compound	space group	system	method	remark	result
trigonal BaIrAlO6	P312, no. 149	neutral Ba self-interstitial, 54-site supercell	GGA-PBEsol	doubtful: the moment doesn't fit the electron count, so bands are partly filled on this k-mesh	calculated energy gap between occupied and unoccupied states 0.000 eV
cubic ScRh3C	Pm-3m, no. 221	substitutional Mg on the Sc site, site fraction 1/8	HSE	doubtful: the moment doesn't fit the electron count, so bands are partly filled on this k-mesh	calculated energy gap between occupied and unoccupied states 0.000 eV; net spin magnetic moment per cell 1.25 μ_B; maximum spin magnetic moment on a single atom 0.070 μ_B
InPO4	I41/amd	Ge substituting for In, 1 in 6	HSE	-	calculated energy gap between occupied and unoccupied states 1.086 eV; net spin magnetic moment per cell 1 μ_B; maximum spin magnetic moment on a single atom 0.282 μ_B
orthorhombic Ga2Al5N7	Imm2, no. 44	substitutional As on the N site (site 1 of 4), doped with 14.3% arsenic	HSE	-	calculated energy gap between occupied and unoccupied states 0.000 eV
rhombohedral Cd7S3SeTe3	R3m, no. 160	neutral Te-site vacancy (site 3 of 3), 42-site supercell	GGA-PBEsol	-	calculated energy gap between occupied and unoccupied states 0.121 eV
rhombohedral La2ZnCrO6	R-3, no. 148	neutral Cr-site vacancy, 40-site supercell	GGA-PBEsol	-	calculated energy gap between occupied and unoccupied states 0.000 eV
trigonal Sn2Sb2STe4	P-3m1, no. 164	substitutional Se on the Te site (6-fold site), site fraction 1/16	rVV10	-	calculated energy gap between occupied and unoccupied states 0.075 eV
ilmenite CdSnO3	-	substitutional Re on the Cd site, site fraction 1/8	r²SCAN	-	calculated energy gap between occupied and unoccupied states 0.000 eV
rhombohedral Mn3Sn2S2	R-3m, no. 166	-	LDA	-	calculated energy gap between occupied and unoccupied states 0.000 eV
monoclinic In5Ga3As5Sb3	Cm, no. 8	-	HSE	-	calculated energy gap between occupied and unoccupied states 0.049 eV
β-BaV2P4O14	-	substitutional Ti on the vanadium site, site fraction 1/4	HSE12s	-	calculated energy gap between occupied and unoccupied states 1.830 eV; net spin magnetic moment per cell 7 μ_B; maximum spin magnetic moment on a single atom 1.674 μ_B
monoclinic Pb4AsSbBr2	P2/m, no. 10	substitutional S on the Br site (site 2 of 2), site fraction 1/8	HSE	-	calculated energy gap between occupied and unoccupied states 0.000 eV
monoclinic ordered Sn0.375Ge0.4375Si0.1875	Pm, no. 6	neutral Ge-on-Sn antisite (site 3 of 6), 32-site supercell	HSE12	-	calculated energy gap between occupied and unoccupied states 0.068 eV
tetragonal Y6ZnGeN8	P-42m, no. 111	neutral N-site vacancy (next to 3 Y and 1 Zn), 32-site supercell	GGA-PBEsol	-	calculated energy gap between occupied and unoccupied states 0.000 eV
monoclinic ordered Sn0.4375Ge0.375Si0.1875	Pm, no. 6	-	HSE	-	calculated energy gap between occupied and unoccupied states 0.000 eV
rhombohedral KBO2	R-3c, no. 167	substitutional Ge on the B site, site fraction 1/12	DD-r2SCANH	-	calculated energy gap between occupied and unoccupied states 5.092 eV; net spin magnetic moment per cell 1 μ_B; maximum spin magnetic moment on a single atom 0.298 μ_B
rhombohedral SnSb2Te4	R-3m, no. 166	substitutional Pd on the Sb site, site fraction 1/8	optB86b-vdW	-	calculated energy gap between occupied and unoccupied states 0.000 eV
trigonal ordered Sn0.0625Si0.4375Ge0.5	P3m1, no. 156	neutral Sn-on-Si antisite (site 1 of 3), 32-site supercell	GGA-PBEsol	-	calculated energy gap between occupied and unoccupied states 0.000 eV
tetragonal Ti2Fe2Rh2GaAl	P-4m2, no. 115	neutral Ti-site vacancy (site 2 of 2), 32-site supercell	GGA-PBEsol	doubtful: the moment doesn't fit the electron count, so bands are partly filled on this k-mesh	calculated energy gap between occupied and unoccupied states 0.000 eV
rhombohedral Sb2Te3	R-3m, no. 166	substitutional Cr on the Sb site, site fraction 1/14	PBEsol+SOC	-	calculated energy gap between occupied and unoccupied states 0.023 eV
hexagonal CaIn2Bi2	P63/mmc, no. 194	substitutional Mg on the Ca site, site fraction 1/6	r²SCAN	-	calculated energy gap between occupied and unoccupied states 0.000 eV
stannite-type Cu2HgSiTe4	-	substitutional Sn on the Cu site, site fraction 1/8	HSE	-	calculated energy gap between occupied and unoccupied states 0.000 eV
hexagonal W2MoSe2Te4	P-6m2, no. 187	neutral W self-interstitial, 36-site supercell	LDA	-	calculated energy gap between occupied and unoccupied states 0.000 eV
monoclinic Mg2Si2PAs3	C2, no. 5	substitutional Ge on the P site, site fraction 1/4	DD-RSH-CAM	-	calculated energy gap between occupied and unoccupied states 0.920 eV; net spin magnetic moment per cell 1 μ_B; maximum spin magnetic moment on a single atom 0.242 μ_B